| compound | space group | theory | calculated band gap Eg [eV] | experimental value |
|---|---|---|---|---|
| α-Al2O3 | R-3c | HSE | 8.16 | band gap 8.8 eV (α, 300 K) |